formula & case & functional & remark & E_m(S_i) along [-101], interstitial or interstitialcy [eV] & E_m(S_i) along [1-21], interstitial or interstitialcy [eV] \\
\hline
S diffusion along the coincidence interface of Cu(111) with β-Si3N4(0001) & near-coincidence 9:1 cell, rotated through 0°, Si3N4 layer under -0.3% and -0.3% in-plane strain & RPBE & the same calculation in r2SCAN missed its lab check; an idealized interface; may depend on the cell's width & 1.09 & 1.09 \\